Simulation summary

compound  space group  case  functional  VBM depth below vacuum [eV]
GeF₄  I4̄3m, #217  (110)-oriented surface  r2SCAN  10.99
NaInSnO4  P21/c  (001) surface  r2SCAN  4.64
beta-TeO₂  -  (100)-oriented surface  r2SCAN  6.13
cadmium lead arsenide Cd₂PbAs₂  P3̄m1, #164  (011̄1)-oriented surface  r2SCAN+rVV10  4.19
As₂PoTe₂  R3̄m, #166  (0001)-oriented surface  r2SCAN+D4  4.93
RbK₂LiGe₂Si₂  Pnma, #62  (001)-oriented surface  r2SCAN  2.40
calcium rhenium oxide Ca₂ReO₄  Pbca, #61  (001)-oriented surface  r2SCAN  2.48
BaCdOS  I4̄m2, #119  (110)-oriented surface  r2SCAN  4.67
magnesium nickel manganese oxide MgNiMnO₄  Cmmm, #65  (101)-oriented surface  r2SCAN+U  5.83
In₂Se₂S  Cc, #9  (010)-oriented surface  r2SCAN+rVV10  5.99
C5H4  I-42m  (110) surface  r2SCAN+rVV10  4.35
Sc₂SnSb₂S₈  C2/m, #12  (001)-oriented surface  r2SCAN+rVV10  5.43